DFT results

## TiTaNbRh (F-43m)
r²SCAN results
bare plasma frequency ω<sub>pl</sub>: 4.62 eV
square root of the mean-square Fermi velocity: 3.82 ×10⁵ m/s
product of electrical resistivity ρ and carrier mean free path λ: 10.3 ×10⁻¹⁶ Ω m²